Computed values

| Crystal | System | Method | Remark | Segregation energy at the most stable site, relative to a substitutional site in bulk CoSi2 (negative = favorable segregation) [eV] |
|---|---|---|---|---|
| substitutional Cl on the Co sublattice at the Σ5 (310)/[001] STGB in fluorite CoSi2 | one solute atom per 0.89 nm² | r²SCAN | not checked against measurements | -0.75 |